{"formula": "TiVCr2N4", "sg": "Pmmm", "xc": "DFT-r2SCAN", "volume per atom [Å³ per atom]": 9.2}
{"formula": "WTi2IrO8", "sg": "Cmm2", "case": "-1.5% uniaxial deformation along [001]", "xc": "DFT-r2SCAN", "lattice constant a [Å]": 6.660, "cell length b [Å]": 6.692, "c lattice constant [Å]": 5.800, "density ρ [g/cm³]": 7.706, "avg. NN distance rNN [Å]": 1.941, "minimum first-shell distance around Ti [Å]": 1.884}
{"formula": "HfZr7", "sg": "Immm", "case": "(100) plane strained biaxially by +2.4%, remaining dimensions unchanged", "xc": "SCAN+rVV10", "mean density of states in a window of roughly ±0.2 eV centred on EF [states/eV per atom]": 1.046}
{"formula": "FeIr3", "sg": "P6_3/mmc", "xc": "DFT-HSE06", "remark": "not the ground state", "mean density of states in a window of roughly ±0.2 eV centred on EF [states/eV per atom]": 0.589, "degree of spin polarisation around EF [%]": 18.02, "highest spin magnetic moment among all atomic sites [μ_B]": 3.570}
{"formula": "calcium fluoride hydride", "sg": "P4/nmm", "xc": "DFT-HSE06", "calculated Eg [eV]": 3.82}
{"formula": "TaNbNi", "sg": "Fmmm", "xc": "DFT (LDA)", "remark": "doubtful: it includes the strain energy of another functional's geometry", "formation energy per atom [eV atom⁻¹]": -0.19}
{"formula": "TaWCr2C4", "sg": "C2/m", "xc": "DFT-PBEsol", "magnetic moment per atom [Bohr magnetons per atom]": 0.35}
{"formula": "copper monoxide", "sg": "R3m", "case": "(0001) biaxial strain, ε = +0.8%", "xc": "DFT-PBEsol", "mean density of states in a window of roughly ±0.2 eV centred on EF [states/eV per atom]": 1.200, "E(ε) − E(0) [meV/atom]": 0.607, "average of the two in-plane principal stresses (tension taken as positive) [GPa]": 1.107}
{"formula": "VMnCoPt", "sg": "Pmmm", "xc": "DFT-PBEsol", "remark": "doubtful", "lowest Γ-point phonon frequency excluding acoustic modes (imaginary reported as negative) [cm⁻¹]": 141.5}
{"formula": "Pb4S3Te", "sg": "C2/m", "case": "+1.5% uniaxial deformation along [100]", "xc": "DFT-r2SCAN", "volume per atom [Å³ per atom]": 28.7}
{"formula": "Ca4NiS6", "sg": "R-3c", "xc": "SCAN+rVV10", "formation energy per atom [eV atom⁻¹]": -1.78}
{"formula": "Ba2CoSeO6", "sg": "Fm-3m", "xc": "DFT-r2SCAN", "magnetic moment per atom [Bohr magnetons per atom]": 0.30}